Simulation summary

Formula, Case, Method, Remark, "Infrared intensity (per cell, field normal to the surface) [km/mol]"
α-cristobalite SiO2(101) with 4.9 single silanols per nm², "band of the bend of CH bonded to two C and Mg (the 3rd highest in wavenumber of 4 such; 2 modes per cell) at the reacting site after the step O-SiMe3* + MgCp2 → O-Mg(C5H5)* + Si(C5H5)Me3 (earlier: SiMe3(NMe2) binds at O-H and loses NMe2 as HNMe2), 1.6 nm² cell", DFT (PBEsol), not checked against measurements; the product may have lower forms, 9.3